Simulation summary

DFT-PBEsol gives the (10-10) face of BaGdO3 (space group R-3c) (thickness t = 3.6 Å) (remark: doubtful: the cells may differ in a second way, such as a distortion that only some of them made, so their differences needn't come from the stated change) a shortest distance between two atoms of 2.132 Å.
DFT-HSE06 predicts that Y2Sc5N7 (space group C2/m) has a shortest distance between two atoms of 2.185 Å.
DFT-r2SCAN gives Y3Co2Sn3 (space group C2/m) a shortest distance between two atoms of 2.506 Å.
DFT-HSE06 predicts that Sr2FeTaO6 (space group P2_1/c) (remark: not the ground state) has a shortest distance between two atoms of 1.978 Å.
DFT-PBEsol predicts that CrPd3Au (space group C2/c) (remark: not the ground state) has a shortest distance between two atoms of 2.723 Å.
DFT-r2SCAN predicts that SrGeSe3 (space group C2/m) has a shortest distance between two atoms of 2.312 Å.
DFT-r2SCAN gives the (11-20) face of TaMo2C (space group P6_3/mmc) (thickness t = 6.0 Å) (remark: doubtful: the cells may differ in a second way, such as a distortion that only some of them made, so their differences needn't come from the stated change) a shortest distance between two atoms of 1.971 Å.
DFT-r2SCAN predicts that Sr4Sn2Bi5 (space group P2/m) has a shortest distance between two atoms of 2.851 Å.
DFT-r2SCAN predicts that AgAl (space group C2/m) has a shortest distance between two atoms of 2.656 Å.
DFT-HSE06 predicts that Ga2PSb (space group Cm) has a shortest distance between two atoms of 2.362 Å.
DFT-HSE06 predicts that KLiCu2Cl4 (space group I222) (remark: doubtful: two programs disagree under PBEsol) has a shortest distance between two atoms of 2.149 Å.
DFT-r2SCAN gives Au5In (space group P2/m) a shortest distance between two atoms of 2.898 Å.
DFT-r2SCAN gives PtPd2Ag6 (space group C2/m) a shortest distance between two atoms of 2.819 Å.
DFT-r2SCAN gives Mg5HfAu6 (space group C2/m) a shortest distance between two atoms of 2.826 Å.
DFT-r2SCAN gives Ru2Co3 (space group C2/m) a shortest distance between two atoms of 2.547 Å.
DFT-r2SCAN gives Sr3Cd2P4 (space group C2/m) a shortest distance between two atoms of 2.264 Å.
DFT-HSE06 gives Pb4AsI5 (space group C2/m) a shortest distance between two atoms of 2.957 Å.
DFT-PBEsol predicts that Ca3Mg2Al7 (space group C2/m) has a shortest distance between two atoms of 2.759 Å.
DFT-r2SCAN predicts that Sr2Pt2Al3 (space group C2/m) has a shortest distance between two atoms of 2.554 Å.
DFT-r2SCAN gives Ti2Te (space group C2/m) a shortest distance between two atoms of 2.740 Å.
DFT-r2SCAN predicts that Ni5Ge (space group C2/m) has a shortest distance between two atoms of 2.446 Å.
DFT-PBEsol predicts that CoPdAs6 (space group C2/m) has a shortest distance between two atoms of 2.318 Å.
DFT-r2SCAN gives La2YScO6 (space group P2_1/c) a shortest distance between two atoms of 2.109 Å.
DFT-HSE06 gives Cd3S2Se (space group Cc) a shortest distance between two atoms of 2.547 Å.